DFT results

In3Al3N5Sb (space group Cm)
functional: r2SCAN-L
calculated bandgap energy: 0.00 eV

2H-CuAlO2 (space group P63/mmc)
functional: optB88-vdW
calculated bandgap energy: 1.96 eV

Pb3GeSn2 (space group P3m1)
functional: WC
calculated bandgap energy: 0.00 eV

MgZn3Cl8 (space group C2)
functional: DD-r2SCANH
calculated bandgap energy: 8.05 eV

Hf3Ge3N8 (space group R-3m), +3% biaxial strain in the (11-20) plane
functional: OFR2
calculated bandgap energy: 1.29 eV

ordered Si0.5Ge0.5 (space group Imm2)
functional: DFT-PBEsol
calculated bandgap energy: 0.00 eV
experimental value: Si0.5Ge0.5 (alloy, amorphous): optical gap 1.45 eV (film, hydrogenated a-Si,Ge:H, about 50 at.% Ge, glow discharge, Tauc plot)

InGa2BAs3P (space group Cm)
functional: HISS
calculated bandgap energy: 1.08 eV

MgCa3O4 (space group P-43m), on the lattice of MgCd3O4
functional: DFT-HSE06
calculated bandgap energy: 4.63 eV

Ti2CuAl3 (space group Cmmm), on the lattice of Ti2PtAl3
functional: HISS
calculated bandgap energy: 0.00 eV

InPbTe (space group R-3m)
functional: r2SCAN+rVV10
calculated bandgap energy: 0.00 eV

Ba3STe2 (space group P-3m1)
functional: WC
calculated bandgap energy: 1.53 eV

Ru2Ir (space group P-6m2)
functional: DFT-HSE06
calculated bandgap energy: 0.00 eV

PbBi2SnO6 (space group R3)
functional: B3PW91
calculated bandgap energy: 3.75 eV

In2GeTe (space group I-42d)
functional: HISS+SOC
calculated bandgap energy: 0.60 eV

Ag2Al2Se3Te (space group C2), -2% biaxial strain in the (001) plane
functional: DFT-PBEsol
calculated bandgap energy: 1.10 eV

FrCs2TaO4 (space group I-42m)
functional: HISS
calculated bandgap energy: 5.32 eV